Calculations on ZrWO4 (Pc) with vdW-DF-cx (remark: doubtful: it includes the strain energy of another functional's geometry) yield an energy of mixing from ZrO2 and WO2 in the P21/c structure of 57.16 meV/atom.